We ran r²SCAN on a (210)-oriented cubic LiNi$_{2}$Si surface (space group Fm$\bar{3}$m) (no spin) and found that its electron work function is 3.80 eV.
We ran r2SCAN+rVV10 on a (013)-oriented orthorhombic Li$_{3}$Cd$_{2}$In$_{3}$ surface (space group Immm) and found that its electron work function is 3.41 eV.
We ran r²SCAN on a (001)-oriented tetragonal ThSbTe surface (space group P4/nmm) and found that its electron work function is 3.88 eV.
We ran r²SCAN on a (010)-oriented orthorhombic MoCr$_{3}$ surface (space group Cmcm) and found that its electron work function is 4.56 eV.
When a (01$\bar{1}$2)-oriented rhombohedral Hf$_{2}$VIr$_{3}$ surface (space group R$\bar{3}$m) is calculated with r²SCAN, the electron work function is 4.08 eV.
We ran r²SCAN on the (203) surface of V4MoMn (space group P4/mmm) and found that its electron work function is 4.00 eV.
We ran r2SCAN+rVV10 on a (021)-oriented orthorhombic LaSnBi surface (space group Cmcm) and found that its electron work function is 4.35 eV.
We ran r²SCAN on a (112)-oriented tetragonal YMgSn surface (space group I4/mmm) and found that its electron work function is 4.02 eV.
When a (114)-oriented tetragonal W$_{3}$Mo$_{4}$ surface (space group I4/mmm) is calculated with r²SCAN, the electron work function is 4.10 eV.
We ran r²SCAN on a (10$\bar{1}$1)-oriented hexagonal ThAl$_{3}$ surface (space group P6$_{3}$/mmc) and found that its electron work function is 3.97 eV.
When a (10$\bar{1}$4)-oriented rhombohedral Pd$_{3}$S$_{2}$ surface (space group R32) is calculated with r²SCAN, the electron work function is 5.37 eV.
We ran r²SCAN on the (30-1) surface of Ba3Sn2N2 (space group P21/m) and found that its electron work function is 2.74 eV.